cubic Si4GeC3 in P-43m | PBE+D3(BJ) | density of states within about 0.4 eV of the Fermi level 0.122 states/eV per atom
MoWS2Se2 in P3m1, N substituting for Se (next to 3 Mo), 1 in 8 | MACE-MPA-0+D3(BJ) (machine-learned potential) | substitution energy 1.62 eV